At the rev-vdW-DF2 level, the (11-20) VWTaC3 surface in P3m1, no. 156 (9.2 Å film) shows a N(E) within ~0.2 eV of E_F of 0.432 states/eV per atom. At the GGA-PBEsol level, a neutral copper vacancy in RuNiCuAl3 in P3m1, no. 156 (36-atom cell, from the pure elements) shows a defect formation energy of 0.40 eV. At the HSE06+D3 level, an isolated sheet of AlAsSiS in P3m1, no. 156 (1 layer) shows an effective mass of electrons of 0.65 m0. At the HISS level, Fr2MgF4 in I4/mmm shows a calculated E_g^dir of 8.358 eV. According to rVV10, an isolated sheet of TaMoS2Se2 in Pmc2_1, no. 26 (4 layers) has a cleavage energy of 0.48 J/m2. At the HSE level, the (001) In2ZrCl6 surface in C2/m, no. 12 (11.5 Å film) shows a calculated E_g of 3.39 eV. At the LDA level, an indium atom occupying a silicon lattice site (site 2 of 5) in Ge6Si5C in Pmm2, no. 25 (1 in 20) shows a N(E) within ~0.4 eV of E_F of 0.105 states/eV per atom. At the r²SCAN level, FrAuCl3 in I4/mmm, no. 139 shows an a-axis lattice constant of 7.576 Å and a c-axis length of 11.05 Å. According to SevenNet-0 (machine-learned potential), Ca2PdPtO6 in P312, no. 149 has an E_f of -1.48 eV/atom. At the SevenNet-l3i5 (machine-learned potential) level, ordered Ba0.5Ca0.5AgZn in P-3m1, no. 164 shows a G_Hill of 12.93 GPa, a VRH Young's modulus of 35.08 GPa, a second-order elastic constant C11 of 78.33 GPa, a second-order elastic constant C12 of 39.71 GPa, a second-order elastic constant C13 of 25.43 GPa and a second-order elastic constant C33 of 47.90 GPa. At the HSE level, the (11-20) CaCu2Si surface in R-3m, no. 166 (8.1 Å film) (remark: doubtful) shows a work function φ of 3.70 eV. According to HSE, the (10-10) CoIn8 surface in P-62m, no. 189 (13.5 Å film) has a work function φ of 4.01 eV. According to r2SCAN+SOC, a (001) thin film of CoPt (about 7 Å thick, with Ni for the outermost Pt) has a work function φ of 4.78 eV. According to HISS, the (100) perovskite lanthanum yttrium oxide surface (12.1 Å film) has an electron affinity χ of 1.62 eV. At the vdW-DF3-opt1 level, the (010) YScO4 surface in Cm, no. 8 (3.5 Å film) shows an electron affinity χ of 2.40 eV. At the GGA-PBEsol level, the (010) GeSi5 surface in P2_1/m, no. 11 (7.7 Å film, hydrogen-capped) shows a surface energy γ relative to the bulk crystal and gas-phase H2 of 0.191 J/m2.